Computed values

Formula & Case & Method & Remark & Harmonic wavenumber [cm-1] \\
\hline
($\bar{1}$11) facet of monoclinic ZrO$_{2}$ hydroxylated to 4.5 bridging OH sites per nm² & band of the Hf-O stretch of O bonded to Hf and three Zr (mixed with the Zr-O stretch of O bonded to Hf and three Zr; Zr-O stretch of O bonded to Hf and Zr; one mode per cell) at the reacting site before the step O-HfCl3* + H2O → O-HfCl2(OH)* + HCl (earlier: HfCl4 binds at O-H and loses Cl as HCl), computational cell 1.3 nm² in area & DFT-PBEsol & such values missed their lab check in r2SCAN+rVV10; less sure, as it couples to atoms that were held & 521 \\
Ru(0001) with no preadsorbed species & band of the skeletal bend at N bonded to two C and two Ru (mixed with the rock of CH3 bonded to N; symmetric Ru-N stretch of N bonded to two C and two Ru; the higher in wavenumber of 2 such; one mode per cell) at the reacting site after the step SiMe3* → SiMe2* + Me* (earlier: SiMe3(NMe2) dissociates at its bond to NMe2), computational cell 1.0 nm² in area & rev-vdW-DF2 & such values missed their lab check in r2SCAN+rVV10; the product may have lower forms & 506 \\